Simulation summary

formula  space group  case  method  remark  result
HfSiO4  I41/amd  vacancy of Hf next to interstitial H, charge -1, atom: O with 1 O at 1.49 Å, 1 Si at 1.71 Å and 1 Hf at 2.36 Å, 2.3 Å from the defect  r2SCAN ΔSCF  such values missed their lab check; less sure, as charge may have moved towards the hole  O 1s core-level shift relative to the perfect crystal 2.03 eV; final-state term of the O 1s CLS (referenced to the defect-free bulk) -0.27 eV
α-Al$_{2}$O$_{3}$  -  Ga$_{Al}$–Y$_{Al}$ pair, charge -2, atom: O with 2 Al at 1.74 to 1.75 Å and 1 Y at 2.15 Å, 2.1 Å from the defect  HSE06 ΔSCF on r2SCAN geometries  such values missed their lab check  O 1s core-level shift relative to the perfect crystal -2.68 eV
Al$_{2}$O$_{3}$ film on the Si(001) substrate  -  O atom (bonded to 3 Al at 1.83 to 1.85 Å; 2.3 Å from the defect's centre; 2.7 Å into the amorphous Al2O3 from the interface) at an O vacancy (charge 0; 2.8 Å into the amorphous Al2O3 from the interface) in a stack  PBEsol ΔSCF on HSE06 geometries  atoms' shifts narrowly missed their lab check; one small model of the interface  O 1s BE shift vs. the same atom without the defect 0.20 eV; O 1s binding-energy shift excluding final-state screening, vs. the same atom with no defect 0.52 eV; screening part of the defect-induced O 1s core-level shift (same atom, with vs. without the defect) -0.32 eV
hydroxyl-covered m-HfO$_{2}$($\bar{1}$11) with terminal OH at 2.3/nm², bridging OH at 2.3/nm² and H$_{2}$O at 2.3/nm²  -  O atom (bonded to Ru; accepting an H bond from O) of intact adsorbed RuO4, θ = 0.76 nm⁻²  r2SCAN ΔSCF on r2SCAN+rVV10 geometries  not checked against measurements; a bond of the surface opens; less sure, as electrons probably drifted into a level that the hole pulls down  O 1s binding energy shift relative to O bonded to Ru in gas-phase RuO$_{4}$ -3.92 eV; screening contribution to the O 1s binding energy shift with respect to O bound to Ru in gaseous RuO$_{4}$ -2.40 eV
bare hexagonal La2O3(0001)  -  surface O atom (bonded to 3 La, and to Hf of the adsorbate; 0.4 Å above the adsorbate-free surface's top heavy atom) beside intact adsorbed HfCl4, coverage 0.83 per nm²  HSE06 ΔSCF on r2SCAN+rVV10 geometries  its lab check passed, but had no case like this; the substrate's O line converged slowly; a little less sure, as it converged slowly  O 1s chemical shift referenced to the substrate's own O 1s line 2.06 eV
amorphous InGaZnO_x (In/Ga/Zn molar ratio 1/4/1)  -  O atom (neighbours Ga at 1.91 Å (which has 5 O), Ga at 2.02 Å (4 O), In at 2.32 Å (6 O), In at 2.35 Å (6 O); 1.75 Å from the defect) at an O vacancy (charge +2; the missing O was bonded to 3 Ga; nearest metals Ga at 1.6 Å, Ga at 2.3 Å, Ga at 3.0 Å, Ga at 3.2 Å and Ga at 3.3 Å)  r2SCAN ΔSCF  not checked against measurements; a learned potential made the glass; includes a lasting rearrangement of the glass; without the cell's charged background, about 0.2 eV higher per unit of positive charge  core-electron binding energy shift ΔCEBE of O 1s from the O mean in the defect-free film 0.04 eV
amorphous In-Ga-Zn oxide (In:Ga:Zn = 4:1:1)  -  O atom (neighbours Zn at 1.90 Å (which has 3 O), In at 2.11 Å (5 O), In at 2.14 Å (6 O), In at 2.46 Å (6 O); 2.28 Å from the defect) at an O vacancy (charge +2; the missing O was bonded to 2 In and 1 Zn; nearest metals In at 2.3 Å, Zn at 2.4 Å, In at 2.6 Å, Zn at 2.9 Å and In at 3.1 Å)  r2SCAN ΔSCF  not checked against measurements; a learned potential made the glass; without the cell's charged background, about 0.2 eV higher per unit of positive charge  core-electron binding energy shift ΔCEBE of O 1s from the O mean in the defect-free film 0.10 eV
MgO  Fm-3m  Na on Mg's site, charge -1, atom: O with 5 Mg at 2.00 to 2.09 Å and 1 Na at 2.22 Å, 2.2 Å from the defect  PBEsol ΔSCF on r2SCAN geometries  such values missed their lab check  O 1s core-level shift relative to the perfect crystal -0.79 eV
orthorhombic Hf$_{0.5}$Zr$_{0.5}$O$_{2}$(100) slab supported on non-crystalline SiO$_{2}$  -  O atom (bonded to 2 Zr at 2.08 to 2.41 Å and 2 Hf at 2.16 to 2.30 Å; 2.3 Å from the defect's centre; 5.2 Å into the orthorhombic Hf0.5Zr0.5O2 from the interface) at an O vacancy (charge +2; 4.5 Å into the orthorhombic Hf0.5Zr0.5O2 from the interface) in a stack  r2SCAN ΔSCF on HSE06 geometries  atoms' shifts narrowly missed their lab check; one small model of the interface; the alloy is an ordered stand-in; includes a wider rearrangement of the stack  O 1s core-level shift vs. the average line in pristine orthorhombic Hf$_{0.5}$Zr$_{0.5}$O$_{2}$ 0.83 eV
amorphous InGaZnO_x (In/Ga/Zn molar ratio 2/3/1)  -  O atom (of a hydroxyl; neighbours Ga at 1.97 Å (which has 5 O), Ga at 1.97 Å (5 O); H at 0.974 Å; 0.97 Å from the defect) at interstitial H (charge +1; as a hydroxyl; nearest metals Ga at 2.4 Å, Ga at 2.5 Å, Ga at 2.9 Å, Ga at 2.9 Å and In at 3.4 Å)  LAK ΔSCF on r2SCAN geometries  a learned potential made the glass; without the cell's charged background, about 0.2 eV higher per unit of positive charge  core-electron binding energy shift ΔCEBE of O 1s from the O mean in the defect-free film 1.59 eV
a-In-Ga-O (cation ratio In:Ga = 1:2)  -  O atom (neighbours Ga at 1.87 Å (which has 4 O), Ga at 1.88 Å (4 O), Ga at 1.91 Å (4 O)), defect-free quenched configuration #5  HSE06 ΔSCF on r2SCAN geometries  not checked against measurements; a learned potential made the glass  core-electron binding energy shift ΔCEBE of O 1s from the O mean in the defect-free film 0.63 eV
a-In-Ga-O (cation ratio In:Ga = 3:1)  -  O atom (neighbours Ga at 1.88 Å (which has 3 O), In at 2.20 Å (6 O), In at 2.20 Å (5 O), In at 2.26 Å (6 O); 3.41 Å from the defect) at an O vacancy holding one H (charge -1; as H on metal; the missing O was bonded to 3 In and 1 Ga; nearest metals Ga at 1.7 Å, In at 1.9 Å, In at 2.4 Å, In at 2.5 Å and In at 3.6 Å)  HSE06 ΔSCF on r2SCAN geometries  not checked against measurements; a learned potential made the glass; it may ionize in a larger cell; metals trap two of the electrons, and in HSE06 such forms are almost never as stable as charge +1; without the cell's charged background, about 0.2 eV higher per unit of positive charge  core-electron binding energy shift ΔCEBE of O 1s from the O mean in the defect-free film 0.04 eV